intermetallic Ta$_{13}$Nb$_2$ (301) in P4$_2$/mnm, tetragonal was studied in PBEsol, where its vacuum work function equals 3.97 eV. Within r2SCAN, the (010) surface of Hf2Nb9Tc in C2/m is found to have a vacuum work function of 4.51 eV. intermetallic Cs$_2$Au$_3$ (105) in Immm, orthorhombic was studied in r²SCAN+rVV10, where its vacuum work function equals 2.64 eV. Within r²SCAN+rVV10, the (010) surface of Sr2Hg4Nb3O10 in Cmmm is found to have a vacuum work function of 4.03 eV.